{"formula": "LaBiO2Cl2", "sg": "P4mm", "xc": "r2SCAN meta-GGA", "mean Bader charge (La) [e]": 2.14, "mean Bader charge (Bi) [e]": 1.94, "mean Bader charge (O) [e]": -1.29, "mean Bader charge (Cl) [e]": -0.75}
{"formula": "AgF6IrPd", "sg": "P42nm", "xc": "r2SCAN meta-GGA", "mean Bader charge (Ag) [e]": 0.87, "mean Bader charge (Pd) [e]": 1.25, "mean Bader charge (Ir) [e]": 1.81, "mean Bader charge (F) [e]": -0.65}
{"formula": "YHfAu4", "sg": "P4/mmm", "xc": "r2SCAN meta-GGA", "mean Bader charge (Y) [e]": 1.80, "mean Bader charge (Hf) [e]": 1.90, "mean Bader charge (Au) [e]": -0.92}
{"formula": "BaGa2Sb2O7", "sg": "R32", "xc": "r2SCAN meta-GGA", "mean Bader charge (Ba) [e]": 1.71, "mean Bader charge (Ga) [e]": 1.94, "mean Bader charge (Sb) [e]": 1.86, "mean Bader charge (O) [e]": -1.33}
{"formula": "Nb2Pd", "sg": "Fmmm", "xc": "r2SCAN meta-GGA", "mean Bader charge (Nb) [e]": 0.43, "mean Bader charge (Pd) [e]": -0.86}
{"formula": "SrLa2Au6", "sg": "P6/mmm", "xc": "r2SCAN meta-GGA", "mean Bader charge (Sr) [e]": 1.44, "mean Bader charge (La) [e]": 1.68, "mean Bader charge (Au) [e]": -0.80}
{"formula": "Cu2MoO7Se", "sg": "P21/c", "xc": "r2SCAN+U+rVV10", "mean Bader charge (Cu) [e]": 1.32, "mean Bader charge (Mo) [e]": 2.78, "mean Bader charge (Se) [e]": 2.10, "mean Bader charge (O) [e]": -1.07}
{"formula": "Cu2GePSr", "sg": "I4mm", "xc": "r2SCAN meta-GGA", "mean Bader charge (Sr) [e]": 1.38, "mean Bader charge (Cu) [e]": 0.03, "mean Bader charge (Ge) [e]": -0.44, "mean Bader charge (P) [e]": -1.00}
{"formula": "Sr2Ir3PtGe4", "sg": "P-4m2", "xc": "r2SCAN meta-GGA", "mean Bader charge (Sr) [e]": 1.41, "mean Bader charge (Ir) [e]": -1.08, "mean Bader charge (Pt) [e]": -0.82, "mean Bader charge (Ge) [e]": 0.31}
{"formula": "Rh2Ti3V", "sg": "Cmmm", "xc": "r2SCAN meta-GGA", "mean Bader charge (Ti) [e]": 1.19, "mean Bader charge (V) [e]": -0.20, "mean Bader charge (Rh) [e]": -1.69}
{"formula": "CuSn2Ti", "sg": "P4/nmm", "xc": "r2SCAN meta-GGA", "mean Bader charge (Ti) [e]": 1.22, "mean Bader charge (Cu) [e]": -0.34, "mean Bader charge (Sn) [e]": -0.44}
{"formula": "Ca2NbPt3Si4", "sg": "P-4m2", "xc": "r2SCAN meta-GGA", "mean Bader charge (Ca) [e]": 1.43, "mean Bader charge (Nb) [e]": 1.02, "mean Bader charge (Pt) [e]": -1.88, "mean Bader charge (Si) [e]": 0.44}
{"formula": "AlIn3N4", "sg": "Cm", "xc": "r2SCAN meta-GGA", "mean Bader charge (In) [e]": 1.55, "mean Bader charge (Al) [e]": 2.46, "mean Bader charge (N) [e]": -1.77}
{"formula": "CrNi5Pt6", "sg": "Immm", "xc": "r2SCAN meta-GGA", "mean Bader charge (Cr) [e]": 1.14, "mean Bader charge (Ni) [e]": 0.39, "mean Bader charge (Pt) [e]": -0.52}
{"formula": "La11Cu4Si6", "sg": "C2/m", "xc": "r2SCAN meta-GGA", "mean Bader charge (La) [e]": 1.22, "mean Bader charge (Cu) [e]": -0.77, "mean Bader charge (Si) [e]": -1.73}
{"formula": "Fe4Ge2Tm", "sg": "Pnnm", "xc": "r2SCAN meta-GGA", "mean Bader charge (Tm) [e]": 1.60, "mean Bader charge (Fe) [e]": 0.03, "mean Bader charge (Ge) [e]": -0.86}
{"formula": "Tb2Co3Si5", "sg": "C2/c", "xc": "r2SCAN meta-GGA", "mean Bader charge (Tb) [e]": 1.54, "mean Bader charge (Co) [e]": -0.74, "mean Bader charge (Si) [e]": -0.17}
{"formula": "Ag2Ga7Zn2", "sg": "C2/c", "xc": "r2SCAN meta-GGA", "mean Bader charge (Ag) [e]": -0.24, "mean Bader charge (Zn) [e]": 0.08, "mean Bader charge (Ga) [e]": 0.04}
{"formula": "La3ZnAl", "sg": "Cmcm", "xc": "r2SCAN meta-GGA", "mean Bader charge (La) [e]": 0.81, "mean Bader charge (Zn) [e]": -1.04, "mean Bader charge (Al) [e]": -1.38}
{"formula": "SeTa2", "sg": "C2/m", "xc": "r2SCAN meta-GGA", "mean Bader charge (Ta) [e]": 0.52, "mean Bader charge (Se) [e]": -1.04}
{"formula": "Hf2Rh3Zr3", "sg": "Immm", "xc": "r2SCAN meta-GGA", "mean Bader charge (Hf) [e]": 0.50, "mean Bader charge (Zr) [e]": 1.39, "mean Bader charge (Rh) [e]": -1.72}
{"formula": "B3Ba4KN6", "sg": "Im-3m", "xc": "r2SCAN meta-GGA", "mean Bader charge (K) [e]": 0.78, "mean Bader charge (Ba) [e]": 1.51, "mean Bader charge (B) [e]": 2.08, "mean Bader charge (N) [e]": -2.18}
{"formula": "YScAsTe", "sg": "R3m", "xc": "r2SCAN+rVV10", "mean Bader charge (Y) [e]": 1.66, "mean Bader charge (Sc) [e]": 1.63, "mean Bader charge (As) [e]": -1.93, "mean Bader charge (Te) [e]": -1.35}
{"formula": "MnOSe", "sg": "Pnma", "xc": "r2SCAN+rVV10", "mean Bader charge (Mn) [e]": 1.53, "mean Bader charge (O) [e]": -1.08, "mean Bader charge (Se) [e]": -0.45}
{"formula": "Br2NaO2U", "sg": "Amm2", "xc": "r2SCAN+U", "mean Bader charge (Na) [e]": 0.89, "mean Bader charge (U) [e]": 2.81, "mean Bader charge (O) [e]": -1.11, "mean Bader charge (Br) [e]": -0.74}
{"formula": "Bi2La4Te", "sg": "I-42d", "xc": "r2SCAN+rVV10", "mean Bader charge (La) [e]": 1.24, "mean Bader charge (Bi) [e]": -1.70, "mean Bader charge (Te) [e]": -1.55}
{"formula": "Cu5Ni2Pd", "sg": "C2/m", "xc": "r2SCAN meta-GGA", "mean Bader charge (Ni) [e]": 0.01, "mean Bader charge (Pd) [e]": -0.39, "mean Bader charge (Cu) [e]": 0.08}
{"formula": "Cu2GeHgSe2Te2", "sg": "C2", "xc": "r2SCAN+rVV10", "mean Bader charge (Cu) [e]": 0.32, "mean Bader charge (Hg) [e]": 0.27, "mean Bader charge (Ge) [e]": 0.68, "mean Bader charge (Te) [e]": -0.23, "mean Bader charge (Se) [e]": -0.57}
{"formula": "IrMg4Ni", "sg": "P4/mmm", "xc": "r2SCAN meta-GGA", "mean Bader charge (Mg) [e]": 1.47, "mean Bader charge (Ni) [e]": -2.85, "mean Bader charge (Ir) [e]": -3.02}
{"formula": "RbInHfF6", "sg": "P-31c", "xc": "r2SCAN meta-GGA", "mean Bader charge (Rb) [e]": 0.92, "mean Bader charge (In) [e]": 0.96, "mean Bader charge (Hf) [e]": 2.89, "mean Bader charge (F) [e]": -0.79}
{"formula": "Al2C2Hf3Nb", "sg": "P3m1", "xc": "r2SCAN meta-GGA", "mean Bader charge (Hf) [e]": 1.55, "mean Bader charge (Nb) [e]": 1.07, "mean Bader charge (Al) [e]": -0.73, "mean Bader charge (C) [e]": -2.13}
{"formula": "Rb3Ac2ScS6", "sg": "C2/m", "xc": "r2SCAN+rVV10", "mean Bader charge (Rb) [e]": 0.80, "mean Bader charge (Sc) [e]": 1.92, "mean Bader charge (Ac) [e]": 2.05, "mean Bader charge (S) [e]": -1.40}